DFT results

Calculations on a titanium atom occupying a carbon lattice site (TiC) in 4H-silicon carbide (substitution at the 2b Wyckoff site, 4-fold coordinated by silicon, mean distance 1.88 Å, chemical potentials set to those of the pure elements) with r2SCAN with HSE06 band edges (remark: not converged with the cell's size; not checked against measurements) yield a defect formation enthalpy with the Fermi energy at midgap of 6.68 eV and a most stable charge state with the Fermi level at midgap of 2 e.
With DFT (LDA), we obtain for indium-doped wurtzite Al₀.₆₇Sc₀.₃₃N (2.08% of cation sites) (fully relaxed, single Al₃₁Sc₁₆InN₄₈ SQS) (remark: not checked against measurements) a lattice parameter a of 3.252 angstrom and a unit-cell dimension along the c axis of 4.941 angstrom.
Calculations on the gas-phase abstraction Ni(dmap)2 + H → Ni(CH3N(CH2)CH2CH(CH3)O)(dmap) + H2 (dmap: 1-dimethylamino-2-propoxide) with ωB97X-V (remark: spin-contaminated) yield a Hirshfeld charge of Ni in the first product of 0.27 e.
With ωB97M(2)//PBE0-D3(BJ), we obtain for the gas-phase reaction In(dmap) → In + dmap (dmap: 1-dimethylamino-2-propoxo) (remark: not checked against measurements; spin-orbit coupling is treated only roughly) a bond dissociation energy at 298 K (as an enthalpy) of 381.2 kJ mol⁻¹.
Calculations on the decomposition of adsorbed CH₂CHC to adsorbed CHCHC and adsorbed H on the silicon-terminated (101̄1) face of hexagonal MoSi₂ with r2SCAN+rVV10//rev-vdW-DF2 (remark: the same calculation in rev-vdW-DF2 missed its lab check) yield an intrinsic activation energy of the surface step, from the adsorbed reactant of 0.65 eV.
Calculations on the reaction Si-CH3 + H2O → Si-OH + CH4 of one molecule with one Si-CH3 bond in amorphous carbon-doped silicon oxide (SiCOH) with a methyl/Si molar ratio of two thirds (represented by Si₂₇C₁₈O₄₅H₅₄) (for one 1.83 Å Si–C bond selected for low transition-state energy, attacked Si coordinated by 3 O and 1 C, leaving C by 3 H and 1 Si, at 110°, 111° and 113° to the breaking bond) with rev-vdW-DF2 on r2SCAN+rVV10 geometries (remark: barely checked against measurements; the glass is a bond-switching model; probably about 0.2 eV too low, to judge by coupled cluster on molecules) yield an ETS (vs. free gas + empty glass) of 1.59 eV and an activation energy Ea from the lowest-energy pre-reaction state at the bond of 1.93 eV.
Calculations on the band of the symmetric Si-O stretch of O bonded to two Si (mixed with the symmetric Si-C stretch of CH3 bonded to Si; motion of the slab's own bonds; one mode per cell) at the reacting site after the step O-H* + SiMe3(NMe2) → O-SiMe3* + HNMe2 on silicon (100)-(2×1) surface with one OH group and one hydrogen atom per dimer and the groups lined up on one side of the row (slab model with a cell area of 1.2 nm²) with DFT-PBEsol (remark: not checked against measurements; the product may have lower forms) yield an absolute IR intensity A per cell (E-field perpendicular to the surface) of 0.3 km/mol.
Calculations on [FeCl(H₂O)₅]+ (solvent: water) (octahedral, S = 2) with B3LYP-D4/C-PCM with no outer waters yield a highest ν_harm of 3831 cm⁻¹.